formula; space group; system; theory; remark; result
ordered Hf0.5Ti0.5Nb4; Cmmm, No. 65; +1.5% isotropic strain within the (010) plane; DFT (PBEsol); doubtful; energy relative to the unstrained cell 2.900 meV/atom
AgCuSb; F-43m, No. 216; -4.5% isotropic strain within the (001) plane; PET-OMAD-S (machine-learned potential); -; "energy relative to the unstrained cell 19.99 meV/atom; mean in-plane stress, positive in tension -3.889 GPa"
Sb2S2Se; R-3m; -2.25% biaxial strain in the (0001) plane, other dimensions held; rVV10; doubtful; energy relative to the unstrained cell 10.27 meV/atom
GaAlAsSb; R3m, No. 160; -3% isotropic strain within the (0001) plane; r2SCAN meta-GGA; -; "energy relative to the unstrained cell 20.97 meV/atom; mean in-plane stress, positive in tension -4.452 GPa"
ZnGeN2; I-42d, No. 122; +0.5% isotropic strain within the (001) plane; DFT-LDA; -; "energy relative to the unstrained cell 0.417 meV/atom; mean in-plane stress, positive in tension 1.194 GPa"
LiCu3; Pm-3m, No. 221; under +3.6% shear between [110] and [001]; SevenNet-0 (machine-learned potential); -; "energy relative to the unstrained cell 2.922 meV/atom; shear stress 2.178 GPa"
fluorite CaF2; -; +2% isotropic strain within the (110) plane; DFT-LDA; -; "energy relative to the unstrained cell 5.181 meV/atom; mean in-plane stress, positive in tension 3.131 GPa"
AgAlSe2; P3m1, No. 156; -1.5% (0001) biaxial strain, out-of-plane dimension fixed; PET-OMat-S (machine-learned potential); -; "energy relative to the unstrained cell 4.286 meV/atom; mean in-plane stress, positive in tension -2.153 GPa"
Au3Cu5; Cmmm; -1.2% biaxial strain in the (001) plane; MACE-MPA-0 (machine-learned potential); -; "energy relative to the unstrained cell 1.639 meV/atom; mean in-plane stress, positive in tension -1.572 GPa"
Pt2NiAl3; R3m, No. 160; +0.5% isotropic strain within the (11-20) plane; SevenNet-l3i5 (machine-learned potential); -; "energy relative to the unstrained cell 0.065 meV/atom; mean in-plane stress, positive in tension 0.107 GPa"
YAl3O6; R3; +2.25% uniaxial strain along [0001], other dimensions held; PET-OMAD-S (machine-learned potential); -; "energy relative to the unstrained cell 4.738 meV/atom; uniaxial stress, positive in tension 6.880 GPa"
HfTiSi2S8; I-4m2, No. 119; -0.75% uniaxial strain parallel to [100]; r2SCAN meta-GGA; -; "energy relative to the unstrained cell 0.463 meV/atom; uniaxial stress, positive in tension -0.998 GPa"
MgTlBiCl6; P312, No. 149; +2.4% isotropic strain within the (11-20) plane; r²SCAN+rVV10+SOC; -; "energy relative to the unstrained cell 1.956 meV/atom; mean in-plane stress, positive in tension 0.450 GPa"
ordered Sn0.5Ge0.25Si0.25; Pmm2, No. 25; -2.25% [010] uniaxial strain, lateral dimensions fixed; SevenNet-0 (machine-learned potential); doubtful: it relaxed to a cell whose proportions differ from the given one's by over 8%; "energy relative to the unstrained cell 3.405 meV/atom; uniaxial stress, positive in tension -1.683 GPa"
GaBNP; P3m1, No. 156; -3.6% (0001) biaxial strain, out-of-plane dimension fixed; PET-OMat-S (machine-learned potential); -; "energy relative to the unstrained cell 40.91 meV/atom; mean in-plane stress, positive in tension -16.17 GPa"
InGa2AlSb4; P-42m, No. 111; +2% (001) biaxial strain, out-of-plane dimension fixed; r²SCAN+rVV10; -; "energy relative to the unstrained cell 8.443 meV/atom; mean in-plane stress, positive in tension 2.149 GPa"
CdPbF6; R-3, No. 148; +3% (0001) biaxial strain, out-of-plane dimension fixed; DFT (PBEsol); -; "energy relative to the unstrained cell 1.684 meV/atom; mean in-plane stress, positive in tension 0.509 GPa"
ordered Mg0.5Zn0.5O; Cmmm, No. 65; +1% (001) biaxial strain, out-of-plane dimension fixed; WC; -; "energy relative to the unstrained cell 1.859 meV/atom; mean in-plane stress, positive in tension 2.314 GPa"
Sn2PtS3Se3; Cm, No. 8; -1% isotropic strain within the (001) plane; DFT-LDA; doubtful: it relaxed to a cell whose proportions differ from the given one's by over 8%; "energy relative to the unstrained cell 1.719 meV/atom; mean in-plane stress, positive in tension -1.309 GPa"
Ti2Pt2S3Se5; Pm, No. 6; +0.75% uniaxial strain parallel to [001]; r²SCAN+D3(BJ); -; "energy relative to the unstrained cell 0.065 meV/atom; uniaxial stress, positive in tension 0.199 GPa"
Li4Cl3Br; Pm-3m; +2.4% biaxial strain in the (001) plane; PET-OMat-S (machine-learned potential); -; "energy relative to the unstrained cell 2.968 meV/atom; mean in-plane stress, positive in tension 1.033 GPa"
TiSi4TaC6; P3m1; -1.2% biaxial strain in the (10-10) plane; N12; -; "energy relative to the unstrained cell 4.732 meV/atom; mean in-plane stress, positive in tension -5.731 GPa"
Au; Fm-3m, No. 225; -3% isotropic strain within the (111) plane; r²SCAN+rVV10; doubtful; energy relative to the unstrained cell 17.37 meV/atom
β-Ga2O3; -; -1.5% isotropic strain within the (010) plane; DFT (PBEsol); -; "energy relative to the unstrained cell 5.220 meV/atom; mean in-plane stress, positive in tension -5.342 GPa"
Na3Ag2AuF6; C2/m, No. 12; +1.6% isotropic strain within the (001) plane; r2SCAN meta-GGA; -; "energy relative to the unstrained cell 1.290 meV/atom; mean in-plane stress, positive in tension 0.830 GPa"
ZnCd4S2Se3; R3m; +1% biaxial strain in the (0001) plane; PET-OMAD-S (machine-learned potential); -; "energy relative to the unstrained cell 1.458 meV/atom; mean in-plane stress, positive in tension 0.889 GPa"
Rb2AgRhH6; P-3m1; -4.5% biaxial strain in the (0001) plane, other dimensions held; PET-MAD-S 1.6 (machine-learned potential); -; "energy relative to the unstrained cell 11.50 meV/atom; mean in-plane stress, positive in tension -2.753 GPa"
GaSb-I; -; under +1.2% shear between [001] and [110]; DFT (PBEsol); -; "energy relative to the unstrained cell 0.419 meV/atom; shear stress 0.428 GPa"
ordered Ga0.875Al0.125S; P3m1, No. 156; +1% [11-20] uniaxial strain, lateral dimensions fixed; PET-MAD-S 1.6+D3(BJ) (machine-learned potential); -; "energy relative to the unstrained cell 0.829 meV/atom; uniaxial stress, positive in tension 1.198 GPa"
HfS3; P2_1/m, No. 11; +2% uniaxial strain parallel to [100]; r²SCAN+D3(BJ); -; "energy relative to the unstrained cell 2.655 meV/atom; uniaxial stress, positive in tension 2.012 GPa"
ordered Al0.75In0.25Se; Pm-3m, No. 221; +1.6% uniaxial strain parallel to [110]; PET-MAD-S 1.6 (machine-learned potential); -; "energy relative to the unstrained cell 0.988 meV/atom; uniaxial stress, positive in tension 1.016 GPa"
hcp Al; P6_3/mmc, No. 194; +1.6% uniaxial strain parallel to [0001]; DFT (PBEsol); doubtful; energy relative to the unstrained cell 1.762 meV/atom